| formula | symmetry | functional | result | measured |
|---|---|---|---|---|
| EuIr2Si2 | I4/mmm | optB88-vdW | Eu spin moment 6.63 Bohr magnetons | - |
| EuOs4Sb12 | Im-3 | revPBE | Eu spin moment 6.82 Bohr magnetons; Os spin moment 0.08 Bohr magnetons | - |
| europium | Im-3m, No. 229 | DFT (r2SCAN) | Eu spin moment 7.27 Bohr magnetons | Eu (phase not stated): ordered moment 5.9 μB (for Eu, 4.2 K, neutron diffraction) |
| Ba2EuSbO6 | Fm-3m | HSE06+D3 | Eu spin moment 5.85 Bohr magnetons | - |
| europium oxysulfate | C2/c, No. 15 | revPBE+D3 | Eu spin moment 6.03 Bohr magnetons; O spin moment 0.24 Bohr magnetons | - |
| BaEu2ZnO5 | Pnma | RPBE | Eu spin moment 6.06 Bohr magnetons | - |
| rock-salt EuTe | Fm-3m | RPBE | Eu spin moment 6.88 Bohr magnetons | ordered moment 6.94 μB (NaCl type, for Eu, extrapolated to 0 K) |
| Eu<sub>3</sub>Sb<sub>4</sub>S<sub>9</sub> | Pnma, No. 62 | revPBE+D3 | Eu spin moment 6.70 Bohr magnetons | - |
| europium hexaboride | Pm-3m, No. 221 | DFT (PBE) | Eu spin moment 6.67 Bohr magnetons | - |
| EuZn<sub>2</sub>P<sub>2</sub> | P-3m1, No. 164 | optB86b-vdW | Eu spin moment 6.70 Bohr magnetons | - |
| europium iron garnet | Ia-3d, No. 230 | BLYP | Eu spin moment 6.17 Bohr magnetons; Fe spin moment 3.50 Bohr magnetons | - |
| orthorhombic europium(III) fluoride | - | LAK | Eu spin moment 5.96 Bohr magnetons | - |
| EuCdGeS<sub>4</sub> | Ama2, No. 40 | HSEsol | Eu spin moment 6.90 Bohr magnetons | - |
| europium diselenide | I4/mcm, No. 140 | B3LYP | Eu spin moment 6.93 Bohr magnetons | - |
| EuBiW2O9 | Pnma | r2SCAN+D4 | Eu spin moment 5.92 Bohr magnetons | - |
| europium orthovanadate | I4<sub>1</sub>/amd, No. 141 | PBE+U | Eu spin moment 6.01 Bohr magnetons | - |
| Eu3S4 | I-43d | DFT (PBE) | Eu spin moment 6.44 Bohr magnetons | - |
| KEuSiS<sub>4</sub> | P2<sub>1</sub>, No. 4 | RPBE | Eu spin moment 6.41 Bohr magnetons | - |
| Eu2ZnGe2OS6 | P-421m | PBE0 | Eu spin moment 6.88 Bohr magnetons | - |
| cubic europium(II) fluoride | - | DFT (PBE) | Eu spin moment 6.75 Bohr magnetons | - |